{"compound": "Ga4Al2N5P", "space_group": "P3m1, no. 156", "system": "zinc substitutional on aluminum (next to 4 N), substitution level 1/8", "method": "r2SCAN", "substitution energy [eV]": 2.06}
{"compound": "Sn3PtSe7S", "space_group": "Cm, no. 8", "method": "PBEsol", "remark": "doubtful: the gap is so narrow that the bands may be inverted", "mean electron effective mass [electron masses]": 0.53}
{"compound": "Li4Zn4As3P", "space_group": "P-43m, no. 215", "method": "PBEsol", "longitudinal speed of sound in a polycrystal [km/s]": 5.226, "transverse speed of sound in a polycrystal [km/s]": 3.190, "elastic Debye temperature [K]": 411.9}
{"compound": "magnesium sulfide (MgS)", "space_group": "P6_3mc, no. 186", "system": "(10-10) surface, 6.9 Å thick", "method": "RPBE", "electron affinity [eV]": 2.75}
{"compound": "KSbSe2", "space_group": "P2/c", "system": "(001) surface, 6.3 Å film", "method": "HSE06@PBE", "ionization potential [eV]": 5.32}
{"compound": "InAl2P3", "space_group": "P3m1", "system": "(11-20) surface, 4.0 Å film", "method": "GLLB-SC", "computed smallest direct gap [eV]": 3.767}
{"compound": "CrMo3C2N2", "space_group": "P-3m1, no. 164", "method": "MACE-MPA-0 (machine-learned potential)", "volume [Å³ per atom]": 9.7}
{"compound": "B2NP", "system": "(11-20) surface slab, ca. 7 Å thick, in the ordered crystal's own setting", "method": "LDA", "remark": "doubtful: the gap is so narrow that the bands may be crossed or inverted", "computed band gap [eV]": 0.10}